HSE12 predicts that Al₅Co₂Ti (I4/mmm) has a density of states within about 0.2 eV of the Fermi level of 0.223 states/eV per atom.

GAM predicts that C₂InSnTi₄ (P6̄m2) has a density of states within about 0.2 eV of the Fermi level of 0.376 states/eV per atom.

DFT (PBEsol) gives Heusler Co₂MnSi (biaxially strained by -1% in the (111) plane) a density of states within about 0.2 eV of the Fermi level of 0.300 states/eV per atom, a mean Fermi velocity of 5.186 10⁵ m/s, a spin polarisation near the Fermi level of 96.11 %, a largest spin moment on one atom of 2.921 μB, an energy relative to the unstrained cell of 3.554 meV/atom and a mean in-plane stress, positive in tension of -5.331 GPa. Experimentally, unstrained Co2MnSi (L21, Fm-3m) has an ordered moment of 3.6 μB (for Mn).

DFT (PBEsol) predicts that BCo₂ (P6₃/mmc) (cell parameters taken from Pt₂B) has a density of states within about 0.2 eV of the Fermi level of 1.084 states/eV per atom, a spin polarisation near the Fermi level of -64.34 %, an elastic constant C11 of 42.80 GPa, an elastic constant C12 of -19.70 GPa, an elastic constant C13 of -72.79 GPa and an elastic constant C33 of -114.8 GPa.

DFT-LDA gives CoLaPtSi₂ (P4/nmm) (spin-unpolarized) a density of states within about 0.2 eV of the Fermi level of 0.713 states/eV per atom and an energy relative to the ferromagnetic start of 9.95 meV per Co atom.

rev-vdW-DF2 gives Cl₂HfI₄Zr (C2) (biaxially strained by -2% in the (001) plane) (remark: doubtful) a density of states within about 0.2 eV of the Fermi level of 0.517 states/eV per atom.

r²SCAN+rVV10 gives Ta2NbMo3 (R-3m) a density of states within about 0.2 eV of the Fermi level of 0.636 states/eV per atom.

DFT (PBEsol) gives Mn3Fe3PtCo (P4mm) (+0.75% biaxial strain in the (001) plane) (remark: doubtful) a density of states within about 0.2 eV of the Fermi level of 1.196 states/eV per atom, a spin polarisation near the Fermi level of 4.06 %, a largest spin moment on one atom of 1.926 μB, an energy relative to the unstrained cell of 1.218 meV/atom and a mean in-plane stress, positive in tension of 2.492 GPa.

HSE06 hybrid DFT gives Ga₅RhU (P4/mmm) (ε_[100] = +1.6%, uniaxial) a density of states within about 0.2 eV of the Fermi level of 0.415 states/eV per atom, an energy relative to the unstrained cell of 1.479 meV/atom and a uniaxial stress, positive in tension of 2.530 GPa.

PBEsol+SOC predicts that Mn7Fe (Fm-3m) has a density of states within about 0.2 eV of the Fermi level of 1.450 states/eV per atom.

BEEF-vdW predicts that AuPd₃Y₂ (P4mm) (ε_[100] = +0.5%, uniaxial) (remark: doubtful) has a density of states within about 0.2 eV of the Fermi level of 0.418 states/eV per atom.

mBEEF predicts that BiIn (P4/nmm) (+2.4% biaxial (110) strain at constant perpendicular cell length) (remark: doubtful: the k-mesh, or the interpolation on it, may be too coarse) has a density of states within about 0.2 eV of the Fermi level of 0.253 states/eV per atom and a mean Fermi velocity of 5.707 10⁵ m/s.